Computed values

- Ba8BiSb3At4 (R-3m): r²SCAN+rVV10 Bader volume averaged over Ba sites 31.8 Å3, Bader volume averaged over Bi sites 62.2 Å3, Bader volume averaged over Sb sites 60.5 Å3, Bader volume averaged over At sites 62.7 Å3
- ThCd2 (P6/mmm, #191): r²SCAN bulk modulus B 72 GPa
- Pd2Pt4Sb (P1), 121Sb Mössbauer spectrum: r²SCAN average Mössbauer isomer shift (IS) referenced to InSb 1.76 mm/s
- Cs3KHg2H8 (P-3m1, #164): r²SCAN electron effective mass m_n* (density of states) 0.59 mₑ, 300 K effective density of conduction-band states N_C 1.2e+19 cm^-3, gap to the next-higher conduction band 0.82 eV, m_h 1.6 mₑ, density-of-states mass m_d* for holes 2.4 mₑ, N_v at 300 K 9.2e+19 cm^-3